Simulation summary

Formula & Symmetry & System & Theory & Surface formation energy [J m-2] \\
\hline
tetragonal calcium palladium silicide (CaPd4Si2) & P4_2/mnm & (201) slab & r²SCAN & 1.35 \\
hexagonal Th-Mn-Al compound Th2MnAl3(11-22) surface & P6_3/mmc & - & r²SCAN & 1.38 \\
monoclinic manganese titanium technetium oxide (Mn3TiTc2O9) & Cc & (010) slab & r²SCAN+U & 1.45 \\
Si3B22C4 & Cm & (010) surface & r²SCAN & 3.05 \\